Q: What does r2SCAN+rVV10 give for a (101)-oriented surface of monoclinic H2O14PdS4 (space group P21/c, #14) (top layer O (out of SO3), then H, SO (out of SO3), half a plane of O, half a plane of O, O, half a plane of O, 2 O (out of SO3), S, H, Pd, S, SO2 (out of SO3) and 2 O)?
A: The outer atoms move out from slab middle (O) is -0.08 Å.

Q: What does DFT (r2SCAN) give for a (01-11)-oriented surface of trigonal Al3Pt2 (space group P-3m1, #164) (top layer Al, then Pt)?
A: The outer atoms move out from slab middle (Al) is -0.36 Å.